Al2B2F2O6Sn [I4_1/amd] by DFT (r2SCAN) → highest mode slope 9.8 cm-1/GPa, highest mode Gruneisen parameter 0.45, least Gruneisen parameter of modes from 50 cm-1 -2.7, bulk modulus 68 GPa
Bi2MgO6 [P4_2/mnm] by DFT (r2SCAN) → highest mode slope 7.5 cm-1/GPa, highest mode Gruneisen parameter 1.55, bulk modulus 139 GPa
μ-Nb6Co7 [R-3m] by DFT (r2SCAN) → highest mode slope 3.2 cm-1/GPa, highest mode Gruneisen parameter 1.96, least Gruneisen parameter of modes from 50 cm-1 1.1, bulk modulus 199 GPa
BiMnO4 [I4_1/amd] by r2SCAN+U (remark: In frozen waves, with the same functional and other k-points, the mode nearest to the one at 39i cm⁻¹ lies at 25i, so that frequency is doubtful) → highest mode slope 4.0 cm-1/GPa, highest mode Gruneisen parameter 0.55, bulk modulus 110 GPa
ordered Ga0.25Al0.75N [Pmn2_1] by DFT (r2SCAN) → highest mode slope 4.1 cm-1/GPa, highest mode Gruneisen parameter 1.12, least Gruneisen parameter of modes from 50 cm-1 -0.21, bulk modulus 207 GPa
Ba3Bi2S4Te2 [R-3m] by r2SCAN+rVV10 → highest mode slope 5.3 cm-1/GPa, highest mode Gruneisen parameter 0.74, least Gruneisen parameter of modes from 50 cm-1 0.38, bulk modulus 36 GPa
DyMgSn [I4/mmm] by DFT (r2SCAN) → highest mode slope 6.3 cm-1/GPa, highest mode Gruneisen parameter 1.53, least Gruneisen parameter of modes from 50 cm-1 0.9, bulk modulus 62 GPa
β-BaF6Zr by DFT (r2SCAN) → highest mode slope 5.0 cm-1/GPa, highest mode Gruneisen parameter 0.55, bulk modulus 60 GPa
fergusonite LuO4Ta [C2/c] by DFT (r2SCAN) → highest mode slope 2.9 cm-1/GPa, highest mode Gruneisen parameter 0.60, least Gruneisen parameter of modes from 50 cm-1 -0.25, bulk modulus 172 GPa
MnPd2Sn [Fm-3m] by DFT (r2SCAN) → highest mode slope 3.1 cm-1/GPa, highest mode Gruneisen parameter 2.47, least Gruneisen parameter of modes from 50 cm-1 2.4, bulk modulus 141 GPa
Ba5Bi2O2 [P4/mmm] by r2SCAN+rVV10 → highest mode slope 4.7 cm-1/GPa, highest mode Gruneisen parameter 0.54, least Gruneisen parameter of modes from 50 cm-1 0.54, bulk modulus 40 GPa
Co2K6O5 [P4_2/mnm] by r2SCAN+U → highest mode slope 12.6 cm-1/GPa, highest mode Gruneisen parameter 0.78, least Gruneisen parameter of modes from 50 cm-1 -1.6, bulk modulus 40 GPa
inverse perovskite NSbSr3 by r2SCAN+rVV10 → highest mode slope 7.5 cm-1/GPa, highest mode Gruneisen parameter 1.53, least Gruneisen parameter of modes from 50 cm-1 0.3, bulk modulus 52 GPa
Tl2AlF5 [Cmcm] by DFT (r2SCAN) → highest mode slope 6.4 cm-1/GPa, highest mode Gruneisen parameter 0.31, bulk modulus 29 GPa
Mg6SiSn2 [Immm] by DFT (r2SCAN) → highest mode slope 9.2 cm-1/GPa, highest mode Gruneisen parameter 1.55, least Gruneisen parameter of modes from 50 cm-1 0.6, bulk modulus 50 GPa
GaTeCl [Pnnm] by r2SCAN+rVV10 → highest mode slope -0.9 cm-1/GPa, highest mode Gruneisen parameter -0.05, least Gruneisen parameter of modes from 50 cm-1 -0.08, bulk modulus 20 GPa
Cu2GeTe3 [Imm2] by r2SCAN+rVV10 → highest mode slope 5.3 cm-1/GPa, highest mode Gruneisen parameter 1.40, least Gruneisen parameter of modes from 50 cm-1 -0.7, bulk modulus 59 GPa
FeSb2F8 [P-1] by r2SCAN+U+rVV10 → highest mode slope 4.9 cm-1/GPa, highest mode Gruneisen parameter 0.28, bulk modulus 31 GPa
AuLaSn [P6_3mc] by DFT (r2SCAN) → highest mode slope 2.9 cm-1/GPa, highest mode Gruneisen parameter 1.20, least Gruneisen parameter of modes from 50 cm-1 1.2, bulk modulus 66 GPa
Ti6CN2 [P42/mnm] by DFT (r2SCAN) → highest mode slope 4.4 cm-1/GPa, highest mode Gruneisen parameter 1.34, least Gruneisen parameter of modes from 50 cm-1 -1.0, bulk modulus 209 GPa
AgAsF7 [Pnma] by DFT (r2SCAN) → highest mode slope 5.4 cm-1/GPa, highest mode Gruneisen parameter 0.18, least Gruneisen parameter of modes from 50 cm-1 -2.4, bulk modulus 25 GPa
N2SeZr2 [P6_3/mmc] by DFT (r2SCAN) → highest mode slope 2.1 cm-1/GPa, highest mode Gruneisen parameter 0.52, least Gruneisen parameter of modes from 50 cm-1 0.52, bulk modulus 160 GPa
LaRh3 [R-3m] by DFT (r2SCAN) → highest mode slope 3.8 cm-1/GPa, highest mode Gruneisen parameter 2.31, least Gruneisen parameter of modes from 50 cm-1 -1.1, bulk modulus 157 GPa
FInO [Fddd] by DFT (r2SCAN) → highest mode slope 6.0 cm-1/GPa, highest mode Gruneisen parameter 1.54, least Gruneisen parameter of modes from 50 cm-1 -7.4, bulk modulus 158 GPa
calcite-type BGaO3 [R-3c] by DFT (r2SCAN) → highest mode slope 4.3 cm-1/GPa, highest mode Gruneisen parameter 0.71, least Gruneisen parameter of modes from 50 cm-1 -0.08, bulk modulus 209 GPa
La2O2Se [P-3m1] by DFT (r2SCAN) → highest mode slope 1.8 cm-1/GPa, highest mode Gruneisen parameter 0.46, least Gruneisen parameter of modes from 50 cm-1 0.46, bulk modulus 97 GPa
Pt8Ti [I4/mmm] by DFT (r2SCAN) → highest mode slope 2.3 cm-1/GPa, highest mode Gruneisen parameter 2.74, least Gruneisen parameter of modes from 50 cm-1 2.1, bulk modulus 264 GPa
RuSSb [P2_1/c] by DFT (r2SCAN) → highest mode slope 4.7 cm-1/GPa, highest mode Gruneisen parameter 1.64, least Gruneisen parameter of modes from 50 cm-1 0.6, bulk modulus 143 GPa
AuSbYb [P6_3mc] by DFT (r2SCAN) → highest mode slope 4.0 cm-1/GPa, highest mode Gruneisen parameter 1.80, least Gruneisen parameter of modes from 50 cm-1 1.7, bulk modulus 63 GPa
Ag2O4SiZn [Pc] by DFT (r2SCAN) → highest mode slope 6.4 cm-1/GPa, highest mode Gruneisen parameter 0.76, least Gruneisen parameter of modes from 50 cm-1 -0.1, bulk modulus 109 GPa
NiO [Fm-3m] by r2SCAN+U → highest mode slope 4.5 cm-1/GPa, highest mode Gruneisen parameter 2.48, least Gruneisen parameter of modes from 50 cm-1 2.48, bulk modulus 213 GPa [experiment: bulk modulus 199 GPa (bunsenite, isothermal, XRD compression)]
BaO5RhSr2 [Immm] by DFT (r2SCAN) → highest mode slope 13.7 cm-1/GPa, highest mode Gruneisen parameter 2.41, least Gruneisen parameter of modes from 50 cm-1 0.7, bulk modulus 117 GPa